Calculated properties

HSE06 hybrid DFT gives PbBa$_3$O$_4$ [No. 65] a density of 7.008 g/cm³, a mean nearest-neighbour distance of 2.710 Å, a cell parameter a of 7.705 Å, a b-axis lattice constant of 10.87 Å, a lattice parameter c of 3.866 Å and a mean distance d$_{avg}$ of the 6 nearest atoms from the Pb site of 2.714 Å. r2SCAN meta-GGA predicts that GaCuSiSe$_4$ [No. 5] has a volume of 23 Å^3/atom. DFT (PBEsol) gives Hf2Co6C [Fm-3m] (spins alternating (111) planes) a volume of 11 Å^3/atom. r2SCAN meta-GGA predicts that Mo$_6$NbTa$_5$ [No. 71] has a DOS near E$_F$ (about ±0.4 eV) of 0.730 states/eV per atom. HSE06 hybrid DFT predicts that Zn$_4$Cu$_2$La$_3$ [No. 12] (+1.2% shear, axes [100] and [010]) has a computed band gap of 0.0 eV. MS-PBEl predicts that PdUSb$_2$ [No. 129] (remark: doubtful: the cells may be in different spin or electronic states, so their differences needn't come from the stated change) has a DOS near E$_F$ (about ±0.4 eV) of 1.675 states/eV per atom and a largest local magnetic moment (spin contribution) of 1.927 μ_B. HSE06 hybrid DFT predicts that NiCo$_2$Fe [No. 119] ((001) biaxial strain, ε = -0.8%) has a DOS near E$_F$ (about ±0.2 eV) of 0.328 states/eV per atom, a spin polarization P close to the Fermi level of -42.07 % and a largest local magnetic moment (spin contribution) of 3.225 μ_B. WC predicts that ZnHgCd$_2$S$_4$ [No. 8] has a computed band gap of 1.0 eV. HSE06 hybrid DFT predicts that Ta$_2$N$_2$SO [No. 2] has a computed band gap of 1.3 eV. HSE06 hybrid DFT predicts that Ir$_2$YGeP [No. 107] has a DOS near E$_F$ (about ±0.2 eV) of 0.259 states/eV per atom. DFT (PBEsol) predicts that Ni$_3$Cu$_2$Co$_2$ [No. 160] (constrained to the Co$_2$Pd$_2$Ni$_3$ lattice) has a mean nearest-neighbour distance of 2.515 Å and a mean distance d$_{avg}$ of the 12 nearest atoms from the Cu site of 2.582 Å. r²SCAN+D3(BJ) predicts that Mo$_2$Nb$_2$S$_7$Se [No. 156] has an E$_f$ of -1.1 eV per atom. r2SCAN meta-GGA gives MoNbO$_5$ [No. 129] a volume of 14 Å^3/atom. DFT (PBEsol) gives Ag$_5$Ti$_2$ [No. 166] (3 GPa) a DOS near E$_F$ (about ±0.2 eV) of 0.581 states/eV per atom. HSE06 hybrid DFT gives VZr$_2$Hf$_3$N$_6$ [No. 156] ((0001) biaxial strain, ε = +1%) a DOS near E$_F$ (about ±0.4 eV) of 0.287 states/eV per atom, an energy relative to the unstrained structure of 4.272 meV/atom and a mean in-plane stress σ$_∥$ (positive = tensile) of 5.871 GPa. rigid-ion Morse (force field) gives Zr$_3$Sr$_2$O$_8$ [No. 12] (12 GPa) a volume of 14 Å^3/atom.